Simulation summary

HfV2N (P4/nmm) was studied in r²SCAN+D3(BJ), where its density of states within about 0.2 eV of the Fermi level equals 0.822 states/eV per atom.

Within PBEsol, tetragonal SnCu2Pd2 (I4mm) (remark: without LO-TO splitting) is found to have a top optical phonon of 191 cm⁻¹.

tetragonal SnCeO4 (P4/mmm) (under biaxial strain of -4.5% in the (001) plane, other dimensions fixed) was studied in r²SCAN, where its lowest optical phonon at the zone centre (negative if imaginary) equals -263.0 cm⁻¹.

Within r²SCAN, rhombohedral ordered Mg0.25Cd0.25Zn0.5S (R3m) is found to have a calculated band gap of 2.2 eV.

Within r²SCAN+SOC, hexagonal AlTaIn2B8 (P6/mmm) is found to have a volume of 11 Å³ per atom.

Within rev-vdW-DF2, tetragonal Sn2Rh2Sr (I4/mmm) (keeping the SrAg2Sn2 lattice) is found to have a density of states within about 0.2 eV of the Fermi level of 0.769 states/eV per atom.

Within PBEsol, tetragonal CoNb2 (I4/mcm) (biaxially strained by -3% in the (110) plane) is found to have a density of states within about 0.2 eV of the Fermi level of 0.908 states/eV per atom, an energy relative to the unstrained cell of 24.39 meV/atom and a mean in-plane stress, positive in tension of -9.114 GPa.

Within SevenNet-l3i5 (machine-learned potential), tetragonal ZnPt3V2 (P4/mmm) (uniaxially strained by -0.75% along [001]) (remark: without LO-TO splitting) is found to have a top optical phonon of 275 cm⁻¹.